DFT results

orthorhombic Rb<sub>2</sub>AgBr<sub>3</sub>Cl [Amm2, orthorhombic], neutral rubidium vacancy, 28-site supercell
functional: PBEsol
electronic DOS in a window of about ±0.4 eV centered on the Fermi energy: 0.336 states/eV per atom

Lu2S2Te [Immm], (010) surface, 5.2 Å film
functional: LDA
EA: 3.6 eV

monoclinic Ag<sub>4</sub>Zn [C2/m, monoclinic], cadmium substitutional on silver, substitution level 1/24
functional: PET-MAD-S 1.6 (machine-learned potential)
substitution energy E<sub>sub</sub>: 0.0 eV

tetragonal MoPd<sub>4</sub> [I4/m, tetragonal], neutral molybdenum vacancy, 30-atom supercell, Mo-rich conditions
functional: r2SCAN+D3(BJ)
E<sub>f</sub>: 2.2 eV

rhombohedral Ti<sub>2</sub>Pt<sub>3</sub>Zn<sub>2</sub> [R-3m, rhombohedral]
functional: SevenNet-0 (machine-learned potential)
min. optical phonon freq. at Γ (imag. as negative): 45.88 1/cm

8H-ZnS [P6<sub>3</sub>mc, hexagonal], carbon substitutional on zinc (site 2 of 4), substitution level 1/24
functional: r2SCAN
remark: doubtful: a label or description may not fit the structure that was computed
average distance from the dopant site to its 4 nearest neighbors: 2.043 Å

tetragonal Cs<sub>2</sub>CaI<sub>4</sub> [I4/mmm, tetragonal]
functional: HSE06
unit cell dimension a: 6.167 Å
c-axis lattice parameter: 19.34 Å
mass density: 3.673 g cm⁻³
mean NN distance: 3.309 Å
⟨d<sub>NN</sub>⟩ for I: 3.103 Å

MgPb4S5 [C2/m], Al substituting for Pb (site 1 of 2), 1 in 12
functional: WC
remark: doubtful: it includes the strain energy of another functional's geometry
substitution energy E<sub>sub</sub>: -0.2 eV

tetragonal TaMnPt<sub>2</sub> [P4/mmm, tetragonal]
functional: r2SCAN+rVV10
maximum local spin moment: 3.090 μ_B

orthorhombic Sc<sub>2</sub>Pd<sub>8</sub>Zn<sub>2</sub>In<sub>3</sub>Ga [Immm, orthorhombic]
functional: PBEsol
heat of formation: -0.7 eV per atom

Sb4S2SeTe3 [Cm], sheet, 3 layers
functional: vdW-DF-C09
remark: doubtful
E<sub>vac</sub> − E<sub>F</sub>: 6.0 eV

Nb5Pd4As4 [I4/m]
functional: r2SCAN
heat of formation: -0.6 eV per atom